Simulation summary

When the (100) surface of Ba2InO3Cl (space group P4/nmm) (10.5 Å film) is calculated with GGA-PBEsol, the electron affinity (EA) is 2.91 eV.

We ran MGGAC on a (100)-oriented surface of Ca₂MoO₅ (space group C2) (12.9 Å film) and found that its electron affinity (EA) is 2.52 eV.